Computed values

ordered Si₀.₁₂₅Ge₀.₈₇₅ (No. 146) | DFT-PBEsol | E_f: 0.12 eV per atom
SrCuSi (No. 129), on the lattice of SrIrSi | TPSS | DOS near E_F (about ±0.2 eV): 0.477 states/eV per atom
bismuth sulfobromide (No. 11), +1.6% biaxial strain in the (100) plane | GW (G0W0@PBE) | theoretical band gap: 2.23 eV [expt.: unstrained BiSBr (Pnma): optical gap 1.96 eV (optical absorption)]
GeSe₂O₆ (No. 14), +0.5% biaxial strain in the (100) plane | DFT-r2SCAN | lowest zone-center optical phonon frequency (negative if imaginary): 77.65 cm⁻¹ | relative permittivity ε_r (electronic contribution, averaged over directions): 3.313 | orientationally averaged refractive index in the long-wavelength limit: 1.820
BaCaGeBi (Pmmm) | DFT-HSE06 | E_f: -0.54 eV per atom
Ba₂SrZn (No. 35) | HISS+SOC | theoretical band gap: 0.00 eV
MgCd₂ZnO₄ (No. 25) | DFT-HSE06 | theoretical minimum vertical band gap: 1.922 eV
SrMg₂N₂ (No. 164) | DFT-r2SCAN | theoretical minimum vertical band gap: 2.421 eV